Simulation summary

At the HSE06@PBE level, Ga$_{6}$AlP$_{2}$As$_{5}$ (Cm) (under uniaxial strain of +0.5% in the [100] direction) (remark: doubtful: the k-mesh, or the interpolation on it, may be too coarse) shows a calculated electronic band gap of 1.5 eV.
At the r2SCAN level, Ti$_{8}$CN$_{3}$ (P2/m) (pressure: 12 GPa) shows a density of states N(E) averaged over approximately E$_{F}$ ± 0.4 eV of 0.466 states/eV per atom.
At the r2SCAN level, dhcp Al (P63/mmc) (at 3 GPa) shows a relative volume change of -3.020 %.
According to PBEsol, rutile GeO$_{2}$ ((001) biaxial strain, ε = -1.2%) has a strain perpendicular to the (001) plane of 0.795 %.
At the GW (G0W0 from PBEsol) level, β-NaS (+3% biaxial (11-20) strain at constant perpendicular cell length) shows a calculated smallest direct gap of 2.750 eV.
According to revPBE, GeSi$_{5}$N$_{8}$ (I-4) has a calculated smallest direct gap of 3.902 eV.
At the PBEsol level, CdCo2SiO6 (P-3m1) shows a density ρ of 5.967 g/cc, a mean nearest-neighbor separation of 1.876 Å, a lattice parameter a of 3.177 Å, a cell parameter along the c axis of 11.28 Å and a ⟨d⟩ from the Co site to its 5 NNs of 1.852 Å.
According to LDA, FeOCl (P2/c) has a magnetization M of 0.0 Bohr magnetons per atom.
According to PBE, a nanosheet of CrNbS$_{4}$ (remark: not the ground state) has a mean nearest-neighbor separation of 2.398 Å, a vertical height h between the lowest and highest atoms of 2.976 Å, a lattice parameter a of 3.399 Å, a unit-cell edge length b of 5.749 Å and a ⟨d⟩ from the S site to its 3 NNs of 2.427 Å.
According to GW (G0W0 from PBE), ScAlN$_{2}$ (P4/mmm) has a calculated smallest direct gap of 1.921 eV.
At the PBEsol level, MnCo$_{7}$ (P4/mmm) (+3% biaxial (001) strain at constant perpendicular cell length) shows a density of states N(E) averaged over approximately E$_{F}$ ± 0.2 eV of 1.297 states/eV per atom, a spin polarisation of the electronic states near the Fermi level of -69.20 %, a largest single-site spin moment (m$_{max}$) of 2.995 Bohr magnetons, an E(ε) − E(0) of 25.42 meV/atom and a half-trace of the in-plane stress tensor (compression negative) of 11.91 GPa.
At the rev-vdW-DF2 level, WMoS$_{2}$Te$_{2}$ (P-6m2) shows a bulk modulus B$_{0}$ of 51 GPa.
According to r2SCAN, La$_{5}$YO$_{9}$ (R3) (remark: doubtful: it includes the strain energy of another functional's geometry) has a formation energy per atom of -3.8 eV atom⁻¹.
According to PBE, rhombohedral aluminum bismuth iron oxide (AlBi2FeO6) (R3, #146) has an atomic volume of 12 Å^3/atom.
At the PBE level, WTa$_{2}$ (P-3m1) shows a frequency of the lowest Γ-point optical mode (negative values denote imaginary frequencies) of 115.8 1/cm.
At the PBEsol level, TaAl2 (P6222) (at 16 GPa) shows a relative volume change of -9.303 %.